Computed values

PBEsol on HSE06 geometries gives F on O's site next to Sr on Hf's site in HfZrO4 (Pc) (polar orthorhombic phase, Hf and Zr in alternate (001) planes, charge 0, spin 1/2, on the O site with 2 Hf and 1 Zr at a mean 2.11 Å, about C1 symmetry, nucleus: F with 1 Zr at 2.15 Å, 1 Hf at 2.17 Å, 1 Sr at 2.25 Å and 1 O at 2.35 Å, part of the defect, 5.23 Å from the atom with the most spin) (remark: this charge is never the stable one; the defect's images may have set the spin's place) a local spin population from Voronoi analysis of 0.001 electrons.
r2SCAN on HSE06 geometries gives Mn at the Hf position in HfSiO4 (I41/amd, tetragonal) (charge 0, spin 3/2, about C2v symmetry, nucleus: Si with 4 O at 1.60 to 1.64 Å, 2.66 Å from the atom with the most spin) a local spin population from Voronoi analysis of 0.004 electrons.
PBEsol on HSE06 geometries gives the complex formed by O at the P position and N at the P position in 3C-GaP (charge 0, spin 1/2, about Cs symmetry, nucleus: Ga with 4 P at 2.36 Å, 3.89 Å from the atom with the most spin, mean of 2 alike) a local spin population from Voronoi analysis of 0.019 electrons.
hybrid DFT (HSE06) predicts that the complex formed by P at the C position and Mg at the Si position in 4H-SiC (4H polytype, charge +1, spin 1, on the quasi-cubic site of C and the quasi-cubic site of Si, about Cs symmetry, nucleus: P with 3 Si at 2.14 to 2.16 Å and 1 Mg at 2.36 Å, part of the defect, 3.19 Å from the atom with the most spin) has a local spin population from Voronoi analysis of 0.137 electrons, a s-orbital spin population in the atom's PAW sphere of 0.014 electrons, a l = 1 component of the spin population in the atom's PAW sphere of 0.085 electrons and a d contribution to the site's PAW-sphere spin magnetisation of 0.003 electrons.